Calculated properties

CGeSi (Ima2), at a pressure of 9 GPa by r²SCAN -> density of electronic states g(E) within roughly 0.2 eV on either side of the Fermi level 0.330 states/eV per atom